Calculated properties

[DFT-LDA] NiCu [Pm-3m] (remark: without LO-TO splitting): top zone-centre optical mode = 282 cm^-1
[HISS] NiAlAs [F-43m] (remark: without LO-TO splitting): top zone-centre optical mode = 280 cm^-1
[MEAM (force field)] L10 VPt, -1% uniaxial strain along [001] (remark: without LO-TO splitting): top zone-centre optical mode = 484 cm^-1
[GGA-PBEsol] SrZn2Bi2 [P-3m1, No. 164] (remark: without LO-TO splitting): top zone-centre optical mode = 146 cm^-1